DFT results

crystal  symmetry  system  method  remark  isotropic ²⁹Si hyperfine coupling a [MHz]  axial ²⁹Si hyperfine coupling b (A∥ = a + 2b) [MHz]
diamond cubic Si  Fd-3m  Te on Si's site next to a vacancy of Si, charge +1, spin 1/2, about Cs symmetry, nucleus: Si with 4 Si at 2.35 to 2.36 Å, 5.91 Å from the atom with the most spin, mean of 2 alike  DD-PBE0 on HSE06 geometries  the isotropic part lacks core polarization  -10.9  -2.03
4H-silicon carbide  P6₃mc  interstitial F atom adjacent to an interstitial F atom, 4H polytype, charge -1, spin 1/2, about Cs symmetry, nucleus: Si with 4 C at 1.81 to 1.90 Å, 1.81 Å from the atom with the most spin, mean of 2 alike  PBEsol on HSE06 geometries  this charge is never the stable one; the isotropic part lacks core polarization  15.5  0.53
quartz (silicon dioxide)  P3₂21  interstitial H atom adjacent to a Ge-for-Si substitution, charge 0, spin 1/2, about C1 symmetry, nucleus: Si with 4 O at 1.60 to 1.61 Å, 3.21 Å from the atom with the most spin  r2SCAN on HSE06 geometries  this charge is never the stable one; the isotropic part lacks core polarization  -14.6  -1.66
beta-silicon nitride  -  Ti-for-Si substitution, charge -2, spin 1, about Cs symmetry, nucleus: Si with 4 N at 1.65 to 1.77 Å, 2.82 Å from the atom with the most spin  r2SCAN on HSE06 geometries  the isotropic part lacks core polarization  -9.70  -0.57